Calculated properties

Q: What does rev-vdW-DF2 give for HCOOH adsorbed on ethylbenzene-precovered Ru(0001) (1.3 PhEt/nm²) (1.59 nm² cell, PhEt: ethylbenzene) (remark: this method missed its lab check on clean surfaces; the clean surface's cell may differ in width)?
A: The ΔE_ads relative to the clean surface (positive = weaker adsorption) is 0.11 eV.